Computed values

Compound & System & Method & Remark & Result \\
\hline
W(110) (clean surface) & reaction W(CO)6 → W(CO)5* + CO* at a full inhibitor layer of aniline (bound by aniline → C6H6N* + ½ H2; 2.7 per nm²), less one molecule per cell,, 1.48 nm² slab cell, gas phase at 10 Pa & transition-state theory on optB88-vdW//r2SCAN+rVV10 & not checked against measurements; from a constrained structure, not a true saddle; the top may be a constrained point on the way into the layer; with estimated vibrations & Arrhenius activation energy of the surface reaction starting from the adsorbed state at 250 °C 0.36 eV; log10(k/s⁻¹) from the adsorbed state at 250 °C 13.0; log10 of the reaction probability per impingement at T = 250 °C -0.5 \\
Si0.5Ge0.5(100), with OH on each dimer's Si and H on its Ge, on alternate sides of the row & reaction O-H* + MoO2Cl2 → O-MoO2Cl* + HCl at a full inhibitor layer of (dimethylamino)trimethylsilane (bound by SiMe3(NMe2) + H* → SiC3H9* + C2H7N; 3.3 per nm²), less one molecule per cell,, 1.22 nm² cell, gas at 10 Pa & transition-state theory on rev-vdW-DF2//r2SCAN+rVV10 & not checked against measurements; one random arrangement of the alloy; with estimated vibrations & Arrhenius activation energy of the surface reaction starting from the adsorbed state at 400 °C 0.64 eV; log10(k/s⁻¹) from the adsorbed state at 400 °C 8.4; log10(k$_{rev}$/s⁻¹) at 400 °C 10.9; log10 of the reaction probability per impingement at T = 400 °C -4.7 \\
θ-TaN(0001) with every next-layer N site taken by NH & reaction N-H* + Hf(NMe2)4 → N-Hf(NMe2)3* + HNMe2 (Hf(NMe2)4 = tetrakis(dimethylamido)hafnium), 0.89 nm² slab cell, gas phase at 10 Pa & transition-state theory on optB88-vdW//r2SCAN+rVV10 & r2SCAN+rVV10 missed its lab check on sticking probabilities; a structure isn't fully relaxed; crowded by its periodic images; its electronic state is in doubt & Arrhenius activation energy of the surface reaction starting from the adsorbed state at 250 °C 0.87 eV; log10(k/s⁻¹) from the adsorbed state at 250 °C 0.1; log10(k$_{rev}$/s⁻¹) at 250 °C 7.0 \\
amorphous HfO$_2$ (6.7 OH nm⁻²) with co-adsorbed WCl$_4$ and Cl from WCl$_5$ dissociation & reaction WCl4* + H2 → WHCl3* + HCl, 1.19 nm² slab cell, gas phase at 10 Pa & transition-state theory on optB88-vdW//r2SCAN+rVV10 & not checked against measurements; one patch of a glass that a learned potential made & Arrhenius activation energy of the surface reaction starting from the adsorbed state at 250 °C 1.19 eV; log10(k/s⁻¹) from the adsorbed state at 250 °C -0.8; log10(k$_{rev}$/s⁻¹) at 250 °C 9.9; Arrhenius activation energy of the gaseous product's desorption step, 250 °C 0.43 eV; log10 k$_{des}$ (k$_{des}$ in s⁻¹) for the gaseous product at 250 °C 10.8; log10 of the reaction probability per impingement at T = 250 °C -14.4 \\
a-Si$_3$N$_4$ slab terminated by NH$_2$ (4.3 nm⁻²) and NH (4.3 nm⁻²) & reaction N-H* + MoO2Cl2 → N-MoO2Cl* + HCl at a full inhibitor layer of octylphosphonic acid (bound by OctPO3H2 + NH2* → PC8H18O3* + NH3; 4.3 per nm²), 1.16 nm² slab cell, gas phase at 10 Pa & transition-state theory on HSE06-D3(BJ)//r2SCAN+rVV10 & not checked against measurements; from a constrained structure, not a true saddle; its edge-sharing tetrahedra may be unusually reactive; one patch of a glass that a learned potential made; other bonds change too; the slab has a lower form; the true top may be higher; with estimated vibrations & Arrhenius activation energy of the surface reaction starting from the adsorbed state at 400 °C 1.57 eV; log10(k/s⁻¹) from the adsorbed state at 400 °C 0.6; log10 of the reaction probability per impingement at T = 400 °C -13.6 \\
Ru(0001) (clean surface) & reaction Ir(MeCp)(chd) → Ir(chd)* + MeCp* (Ir(MeCp)(chd) = (1,3-cyclohexadiene)(methylcyclopentadienyl)iridium), 1.01 nm² slab cell, gas phase at 10 Pa & transition-state theory on r2SCAN+rVV10 & this method missed its lab check on sticking probabilities; a higher saddle may lie on the way; crowded by its periodic images; the adsorbed molecule has a nearly broken bond & Arrhenius activation energy of the surface reaction starting from the adsorbed state at 250 °C 0.43 eV; log10 of the prefactor of the reaction from the adsorbed state in s⁻¹ at 250 °C 14.2; log10(k/s⁻¹) from the adsorbed state at 250 °C 10.1 \\
clean TiN (100) facet & reaction NiCp2 → Ni(C5H5)* + C5H5* (NiCp2 = bis(cyclopentadienyl)nickel), 1.16 nm² slab cell, gas phase at 10 Pa & transition-state theory on r2SCAN+rVV10 & this method missed its lab check on sticking probabilities; from a constrained structure, not a true saddle; the adsorbed molecule has a nearly broken bond; with estimated vibrations & Arrhenius activation energy of the surface reaction starting from the adsorbed state at 250 °C 0.50 eV; log10 of the prefactor of the reaction from the adsorbed state in s⁻¹ at 250 °C 13.1; log10(k/s⁻¹) from the adsorbed state at 250 °C 8.3 \\
wurtzite CoO(0001) with 5.7 bridging OH per nm² (a model of cobalt's native oxide) & reaction O-H* + HfCl4 → O-HfCl3* + HCl at a full inhibitor layer of 3-hexyne (bound by hexyne + H* → C6H11*; 2.8 per nm²), less one molecule per cell,, 1.40 nm² cell, gas at 10 Pa & transition-state theory on optB88-vdW//r2SCAN+rVV10 & not checked against measurements; from a constrained structure, not a true saddle; the products lie above the transition state; this method nearly closes the oxide's gap; with estimated vibrations & Arrhenius activation energy of the surface reaction starting from the adsorbed state at 250 °C 1.01 eV; log10(k/s⁻¹) from the adsorbed state at 250 °C 3.4; log10 of the reaction probability per impingement at T = 250 °C 0.0 \\
Mo(110) (clean surface) & reaction MoO2Cl2 → MoOCl2* + O* at a full inhibitor layer of butanethiol (bound by BuSH → C4H9S* + ½ H2; 5.9 per nm²), less one molecule per cell,, 1.54 nm² slab cell, gas phase at 10 Pa & transition-state theory on optB88-vdW//r2SCAN+rVV10 & not checked against measurements; from a constrained structure, not a true saddle; its electronic state is in doubt; the adsorbed precursor is ionized, so this holds only at about one per cell; the top may be a constrained point on the way into the layer; with estimated vibrations & Arrhenius activation energy of the surface reaction starting from the adsorbed state at 400 °C 0.18 eV; log10(k/s⁻¹) from the adsorbed state at 400 °C 10.9 \\
Cu(111) (clean surface) & reaction [C6H5O]* + HfCl4 → Cl* + [C6H5O]HfCl3 at a full inhibitor layer of phenol (bound by phenol → C6H5O* + ½ H2; 4.7 per nm²), 1.48 nm² slab cell, gas phase at 10 Pa & transition-state theory on optB88-vdW//r2SCAN+rVV10 & not checked against measurements; a lower path may exist; from a constrained structure, not a true saddle; the top may be a constrained point on the way into the layer; with estimated vibrations & Arrhenius activation energy of the surface reaction starting from the adsorbed state at 250 °C 1.00 eV; log10(k/s⁻¹) from the adsorbed state at 250 °C 3.5; log10(k$_{rev}$/s⁻¹) at 250 °C -2.7; log10 of the reaction probability per impingement at T = 250 °C -9.0 \\
amorphous SiO$_2$ surface with an OH density of 4.1 nm⁻² & reaction [C8H17O3P]H* + Hf(NMe2)4 → [C8H17O3P]Hf(NMe2)3* + HNMe2 (Hf(NMe2)4 = tetrakis(dimethylamido)hafnium) at a full inhibitor layer of octylphosphonic acid (bound by OctPO3H2 + OH* → PC8H18O3* + H2O; 4.1 per nm²), less one molecule per cell,, 1.45 nm² slab cell, gas phase at 10 Pa & transition-state theory on optB88-vdW//r2SCAN+rVV10 & not checked against measurements; a higher saddle may lie on the way; an unconfirmed saddle; one patch of a glass that a learned potential made; the reference layer relaxed to a lower form; the slab has a lower form; with estimated vibrations & Arrhenius activation energy of the surface reaction starting from the adsorbed state at 250 °C 0.35 eV; log10(k/s⁻¹) from the adsorbed state at 250 °C 8.9; log10(k$_{rev}$/s⁻¹) at 250 °C 3.2; log10 of the reaction probability per impingement at T = 250 °C -0.7 \\
bare Co(0001) & reaction Ru(EtCp)(dmpd) → C14H19Ru* + H* (by C-H scission; Ru(EtCp)(dmpd) = (2,4-dimethylpentadienyl)(ethylcyclopentadienyl)ruthenium), 0.84 nm² cell, gas at 10 Pa & transition-state theory on rev-vdW-DF2//r2SCAN+rVV10 & this method missed its lab check on sticking probabilities; a lower, reacted state exists; crowded by its periodic images; the saddle may be that of another motion & Arrhenius activation energy of the surface reaction starting from the adsorbed state at 250 °C 0.54 eV; log10(k/s⁻¹) from the adsorbed state at 250 °C 7.6; log10(k$_{rev}$/s⁻¹) at 250 °C -0.4; log10 of the reaction probability per impingement at T = 250 °C -0.9 \\
hydroxylated hexagonal La$_2$O$_3$(0001) slab with a surface OH concentration of 10.0 nm⁻² & reaction [C6H5N]H* + Hf(NMe2)4 → [C6H5N]Hf(NMe2)3* + HNMe2 (Hf(NMe2)4 = tetrakis(dimethylamido)hafnium) at a full inhibitor layer of aniline (bound by aniline + OH* → C6H6N* + H2O; 3.3 per nm²), 1.20 nm² slab cell, gas phase at 10 Pa & transition-state theory on rev-vdW-DF2//r2SCAN+rVV10 & not checked against measurements; a higher saddle may lie on the way; an unconfirmed saddle; other bonds change too; the slab has a lower form; the surface has many forms, and lower ones may exist; the true top may be higher; with estimated vibrations & Arrhenius activation energy of the surface reaction starting from the adsorbed state at 250 °C 1.60 eV; log10(k/s⁻¹) from the adsorbed state at 250 °C -5.0; log10 of the reaction probability per impingement at T = 250 °C -22.1 \\
Ir(111) (clean surface) & reaction RuCp2 → C10H9Ru* + H* (by C-H scission; RuCp2 = bis(cyclopentadienyl)ruthenium), 1.02 nm² slab cell, gas phase at 10 Pa & transition-state theory on optB88-vdW//r2SCAN+rVV10 & r2SCAN+rVV10 missed its lab check on sticking probabilities; a higher saddle may lie on the way; crowded by its periodic images; the adsorbed molecule has a nearly broken bond & Arrhenius activation energy of the surface reaction starting from the adsorbed state at 250 °C 1.32 eV; log10(k/s⁻¹) from the adsorbed state at 250 °C 0.5 \\
clean amorphous Al$_2$O$_3$ & reaction Ru(tmm)(CO)3 → Ru(tmm)(CO)2* + CO (Ru(tmm)(CO)3 = tricarbonyl(trimethylenemethane)ruthenium), 1.11 nm² slab cell, gas phase at 10 Pa & transition-state theory on HSE06-D3(BJ)//r2SCAN+rVV10 & r2SCAN+rVV10 missed its lab check on sticking probabilities; one patch of a glass that a learned potential made; the adsorbed molecule has a nearly broken bond & Arrhenius activation energy of the surface reaction starting from the adsorbed state at 250 °C 1.30 eV; log10(k/s⁻¹) from the adsorbed state at 250 °C 2.2 \\
Si(100)-(2×1) with one Si–NH$_2$ and one Si–H per dimer and all Si–NH$_2$ sites along the same edge of the row & reaction [C4H9S]* + HfCl4 → Cl* + [C4H9S]HfCl3 at a full inhibitor layer of butanethiol (bound by BuSH + NH2* → C4H9S* + NH3; 3.4 per nm²), 1.18 nm² slab cell, gas phase at 10 Pa & transition-state theory on rev-vdW-DF2//r2SCAN+rVV10 & not checked against measurements; an unconfirmed saddle; with estimated vibrations & Arrhenius activation energy of the surface reaction starting from the adsorbed state at 250 °C 1.34 eV; log10(k/s⁻¹) from the adsorbed state at 250 °C 0.2; log10(k$_{rev}$/s⁻¹) at 250 °C 7.4; log10 of the reaction probability per impingement at T = 250 °C -10.0 \\
amorphous TiO$_2$ with 4.1 OH/nm² after O-H* + Ru(dmpd)2 → O-Ru(dmpd)* + Hdmpd & reaction Ru(dmpd)* + H2 → RuH(dmpd)* + H* (with that H on an atom that held the fragment), 1.46 nm² slab cell, gas phase at 10 Pa & transition-state theory on r2SCAN+rVV10 & not checked against measurements; one patch of a glass that a learned potential made; the precursor's own reaction is doubtful & Arrhenius activation energy of the surface reaction starting from the adsorbed state at 250 °C 0.51 eV; log10 of the prefactor of the reaction from the adsorbed state in s⁻¹ at 250 °C 12.7; log10(k/s⁻¹) from the adsorbed state at 250 °C 7.8; log10(k$_{rev}$/s⁻¹) at 250 °C 6.8; log10(forward TOF / s⁻¹) at 250 °C, without the back reaction 1.2 \\
Pt(111) (clean surface) & reaction C4H7O* + H2O → butanal + OH* at a full inhibitor layer of butanal (bound by butanal → C4H7O* + ½ H2; 5.4 per nm²), 1.67 nm² slab cell, gas phase at 10 Pa & transition-state theory on optB88-vdW//r2SCAN+rVV10 & r2SCAN+rVV10 missed its lab check on layers' densities and losses & Arrhenius activation energy of the surface reaction starting from the adsorbed state at 250 °C 1.52 eV; log10(k/s⁻¹) from the adsorbed state at 250 °C -2.4; log10(k$_{rev}$/s⁻¹) at 250 °C 6.3; log10 of the reaction probability per impingement at T = 250 °C -18.5 \\
Cu2O(100) with 5.6 bridging OH per nm² (a model of copper's native oxide), carrying the product of MoCp2H2 → MoH(C5H5)2* + H* & reaction MoH(C5H5)2* + H2 → MoH2(C5H5)* + CpH, 1.43 nm² cell, gas at 10 Pa & transition-state theory on optB88-vdW//r2SCAN+rVV10 & not checked against measurements & Arrhenius activation energy of the surface reaction starting from the adsorbed state at 250 °C 1.99 eV; log10(k/s⁻¹) from the adsorbed state at 250 °C -9.0; log10(k$_{rev}$/s⁻¹) at 250 °C 1.1; Arrhenius activation energy of the gaseous product's desorption step, 250 °C 0.92 eV; log10 k$_{des}$ (k$_{des}$ in s⁻¹) for the gaseous product at 250 °C 9.3; log10 of the reaction probability per impingement at T = 250 °C -21.2 \\
adsorbate-free (111) surface of CoSi$_2$ whose outermost trilayer is Si-Co-Si & reaction [C4H9S]* + HfCl4 → Cl* + [C4H9S]HfCl3 at a full inhibitor layer of butanethiol (bound by BuSH → C4H9S* + H*; 3.6 per nm²), less one molecule per cell,, 1.10 nm² slab cell, gas phase at 10 Pa & transition-state theory on optB88-vdW//r2SCAN+rVV10 & not checked against measurements; with estimated vibrations & Arrhenius activation energy of the surface reaction starting from the adsorbed state at 250 °C 0.54 eV; log10(k/s⁻¹) from the adsorbed state at 250 °C 7.4; log10(k$_{rev}$/s⁻¹) at 250 °C 12.0; Arrhenius activation energy of the gaseous product's desorption step, 250 °C 1.40 eV; log10 k$_{des}$ (k$_{des}$ in s⁻¹) for the gaseous product at 250 °C 5.6; log10 of the reaction probability per impingement at T = 250 °C -8.6 \\
rutile SnO$_2$(110) bearing 4.7 on-top (terminal) OH and 4.7 bridging OH per square nanometre & reaction O-H* + HfCl4 → O-HfCl3* + HCl, 1.29 nm² slab cell, gas phase at 10 Pa & transition-state theory on rev-vdW-DF2//r2SCAN+rVV10 & this method missed its lab check on sticking probabilities; sensitive to the slab's thickness & Arrhenius activation energy of the surface reaction starting from the adsorbed state at 250 °C 0.67 eV; log10(k/s⁻¹) from the adsorbed state at 250 °C 5.5; log10(k$_{rev}$/s⁻¹) at 250 °C 10.0; log10 of the reaction probability per impingement at T = 250 °C 0.0 \\
bare C54 TiSi$_2$(001) surface & reaction Hf(NMe2)4 → C8H23HfN4* + H* (by C-H scission; Hf(NMe2)4 = tetrakis(dimethylamido)hafnium) at a full inhibitor layer of (dimethylamino)trimethylsilane (bound by SiMe3(NMe2) → SiC3H9* + C2H6N*; 1.3 per nm²), 1.57 nm² slab cell, gas phase at 10 Pa & transition-state theory on rev-vdW-DF2//r2SCAN+rVV10 & not checked against measurements; the slab has a lower form; with estimated vibrations & Arrhenius activation energy of the surface reaction starting from the adsorbed state at 250 °C 0.84 eV; log10(k/s⁻¹) from the adsorbed state at 250 °C -0.1; log10(k$_{rev}$/s⁻¹) at 250 °C 10.0; log10 of the reaction probability per impingement at T = 250 °C -14.2 \\
uncovered WC(0001) terminated by W & reaction HfCp(NMe2)3 → C11H22HfN3* + H* (by C-H scission; HfCp(NMe2)3 = (cyclopentadienyl)tris(dimethylamido)hafnium), 0.88 nm² slab cell, gas phase at 10 Pa & transition-state theory on r2SCAN+rVV10 & this method missed its lab check on sticking probabilities; crowded by its periodic images & Arrhenius activation energy of the surface reaction starting from the adsorbed state at 250 °C 0.45 eV; log10 of the prefactor of the reaction from the adsorbed state in s⁻¹ at 250 °C 13.0; log10(k/s⁻¹) from the adsorbed state at 250 °C 8.7; log10(k$_{rev}$/s⁻¹) at 250 °C -6.2; log10 of the reaction probability per impingement at T = 250 °C 0.0 \\
amorphous WO3 with 4.1 OH per nm² (a model of tungsten's native oxide), carrying the product of O-H* + Ru(acac)2(CO)2 → O-Ru(acac)(CO)2* + Hacac & reaction Ru(acac)(CO)2* + H2 → RuH(CO)2* + Hacac, 1.46 nm² slab cell, gas phase at 10 Pa & transition-state theory on rev-vdW-DF2//r2SCAN+rVV10 & not checked against measurements; a lower path may exist; one patch of a glass that a learned potential made; the precursor's own reaction is doubtful & Arrhenius activation energy of the surface reaction starting from the adsorbed state at 250 °C 1.44 eV; log10(k/s⁻¹) from the adsorbed state at 250 °C -3.2; log10(k$_{rev}$/s⁻¹) at 250 °C 2.1; log10 of the reaction probability per impingement at T = 250 °C -16.9 \\